Calculated properties

r2SCAN+rVV10 gives hexagonal MoS2(0001) with a rhombohedral LaAlO3(0001) overlayer a work of separation of 0.37 J/m², a shortest distance across of 2.94 Å and an interface dipole of -0.11 eV. r2SCAN+rVV10 with HSE06 band edges gives P213 CoSi(110) on Cc Cu2GeSe3(010) (remark: this method failed a lab check: a barrier's change between two metals on one substrate) an electron barrier of -0.02 eV and a hole barrier of 0.50 eV. HSE06 + SOC predicts that the Ge/Si0.1875Ge0.8125 heterojunction grown on Ge(110) has an electron barrier from the first layer into the second of -0.041 eV, a hole barrier from the first layer into the second of 0.129 eV, a calculated first layer's gap of 0.716 eV and a calculated second layer's gap of 0.804 eV. r2SCAN+rVV10 with HSE06 band edges predicts that I41/amd Sn(110) on Pmn21 Cu2MgSiSe4(010) (remark: this method failed a lab check: a barrier's change between two metals on one substrate) has an electron barrier of 0.91 eV and a hole barrier of 1.20 eV. DFT-r2SCAN predicts that amorphous Y0.6Ti0.4O1.7 on 4H-SiC (remark: a learned potential made the glass) has an insulator density of 4.413 g/cm³ and an insulator's optical permittivity of 4.083. DFT-r2SCAN gives RuO2 in contact with Si(001) an interface energy of -3.91 J/m². DFT-r2SCAN gives ScGa2 on AlAs(001) an interface energy of 0.56 J/m². r2SCAN+rVV10 with HSE06 band edges gives a film of HfSiO4(101) on BaAl2Te4(100) a valence offset (film less substrate) of -2.77 eV and a conduction offset (film less substrate) of 2.51 eV. HSE06 + SOC gives the GaAs0.125Sb0.875/Al0.4375Ga0.5625Sb heterojunction grown on InAs(001) an electron barrier from the first layer into the second of 0.475 eV, a hole barrier from the first layer into the second of 0.152 eV, a calculated first layer's gap of 0.487 eV and a calculated second layer's gap of 1.113 eV. r2SCAN with HSE06 band edges predicts that crystalline Hf3WC4 on amorphous ZrO2 (remark: a learned potential made the glass; doubtful) has a hole barrier of 3.83 eV. r2SCAN+rVV10 gives Pm-3m ScPt3(111) on Pmmn Cu3Sn(100) a work of separation of 3.41 J/m², a shortest distance across of 2.63 Å and a contact potential of 0.24 eV. r2SCAN+rVV10 with HSE06 band edges gives a film of BiGaO3(001) on InGa3N4(010) [wurtzite (11-20)] a valence offset (film less substrate) of -0.47 eV and a conduction offset (film less substrate) of 0.28 eV. DFT-r2SCAN gives TiPt3 on InAlAs2(110) an interface energy of 0.58 J/m². r2SCAN+rVV10 predicts that BiTaO4(010) with a Pt(111) overlayer has a shortest distance across of 2.71 Å and an interface dipole of 1.42 eV. r2SCAN with HSE06 band edges predicts that the Al2O3–crystalline NbScN2 interface, with 2 O/nm² at the interface (remark: a learned potential made the glass; doubtful) has a hole barrier of 3.886 eV. DFT-r2SCAN predicts that O as an interstitial at the interface of NiSi0.5Ge0.5(010) on Si0.5Ge0.5(001) (0.81×10¹⁴ per cm²) (remark: another sort of site lies lower; an idealized interface; this method failed its lab check) has a segregation energy (from the interior of Si0.5Ge0.5) of -0.33 eV and a segregation energy (from the interior of NiSi0.5Ge0.5) of -2.77 eV. r2SCAN+rVV10 with HSE06 band edges predicts that Pm-3m VIr3(110) on Cc Cu2GeS3(010) (remark: this method failed a lab check: a barrier's change between two metals on one substrate) has an electron barrier of 0.49 eV and a hole barrier of 0.74 eV. DFT-r2SCAN gives MoAl5 in contact with AlN(000-1) an interface energy of 1.82 J/m². r2SCAN+rVV10 predicts that ZrTe5(010) with a NiSi(001) overlayer has a work of separation of 0.69 J/m², a shortest distance across of 2.48 Å and a contact potential of 0.18 eV. HSE06 + SOC predicts that the Ge/GaAs0.125P0.5625Sb0.3125 heterojunction grown on GaAs(110) has a hole barrier from the first layer into the second of 0.391 eV, a calculated first layer's gap of 0.711 eV and a calculated second layer's gap of 1.433 eV. DFT-r2SCAN predicts that the HfSiO4–crystalline Ti3WC4 interface, with 4.5 O/nm² at the interface (remark: a learned potential made the glass) has a work function of the parted electrode of 4.760 eV. r2SCAN with HSE06 band edges gives Cr3Ga on ZnS(110) (remark: this method failed its lab check) an electron barrier of 1.52 eV and a hole barrier of 1.84 eV. r2SCAN+rVV10 with HSE06 band edges predicts that In(101) on a LaAlO3(10−10) (rhombohedral perovskite type) substrate has an electron barrier of 1.37 eV. r2SCAN+rVV10 predicts that Bi(0001) on a BaSO4(001) (baryte type) substrate (remark: this method failed a lab check: a work of adhesion's change between two substrates) has a work of separation of 0.23 J/m², a work of adhesion (at most twice the metal's surface energy) of 0.23 J/m² and a contact angle of 104 degrees. r2SCAN with HSE06 band edges predicts that the ZrO2–crystalline MoPt interface, with 4.5 O/nm² at the interface (remark: a learned potential made the glass; doubtful) has a hole barrier of 2.981 eV. DFT-r2SCAN gives RuO2 in contact with diamond(001) an interface energy of 2.50 J/m². r2SCAN+rVV10 predicts that Pt(111) on a ReO3(110) (rhenium trioxide type) substrate has a spacing of 2.09 Å. DFT-r2SCAN predicts that As in place of Si at the interface of PdSi(001) on Si(111) (1.3×10¹⁴ per cm²) (remark: an idealized interface; this method failed its lab check) has an energy relative to the main interface site (in place of Si, in the interior of Si) of 0.62 eV, an energy relative to the main interface site (in place of Si, in the sixth atomic layer of Si) of 0.51 eV, an energy relative to the main interface site (in place of Si, in the third atomic layer of Si) of 0.31 eV, an energy relative to the main interface site (in place of Si, in the second atomic layer of Si) of 0.12 eV, an energy relative to the main interface site (in place of Si, in the first atomic layer of Si) of 0.11 eV and an energy relative to the main interface site (in place of Si, in the first atomic layer of PdSi) of 0.00 eV. r2SCAN+rVV10 with HSE06 band edges predicts that Pbca PdSe2(001) on P3121 Te(10-10) has a valence offset (film less substrate) of -0.40 eV. r2SCAN with HSE06 band edges predicts that the ZrO2–crystalline WZrC2 interface, with 7 O/nm² at the interface (remark: a learned potential made the glass; doubtful) has a hole barrier of 3.813 eV. r2SCAN+rVV10 predicts that Na(110) on SiC(11−20) (4H structure) (remark: this method failed its lab check) has a work of separation of 1.21 J/m², a work of adhesion (at most twice the metal's surface energy) of 0.53 J/m² and a contact angle of 0 degrees. r2SCAN+rVV10 gives zinc-blende BN(110) with a GaP(110) overlayer a work of separation of 0.36 J/m², a shortest distance across of 1.83 Å and an interface dipole of -0.59 eV.